TiNb₂B₂ [P4/mbm] was studied in MACE-MPA-0 (machine-learned potential), where its atomic volume equals 12.3 Å³/atom. Within HSE06 hybrid DFT, a neutral fluorine vacancy defect in Hg₂NbF₆ [P3̄1m] (27 atoms/cell) is found to have a density of states N(E) averaged over approximately EF ± 0.4 eV of 0.028 states/eV per atom. The (110) facet of NbMo₂ [I4/mmm] (9.0-Å-thick slab) was studied in r2SCAN meta-GGA, where its ⟨dNN⟩ equals 2.661 Å, its distance between the top and bottom atomic planes of the slab equals 6.779 Å and its shortest interatomic distance d_min equals 2.622 Å. Substitutional cadmium on the aluminum site in Nb₂AlC MAX phase (doped with 25% cadmium) was studied in r2SCAN meta-GGA, where its density of states N(E) averaged over approximately EF ± 0.4 eV equals 0.398 states/eV per atom.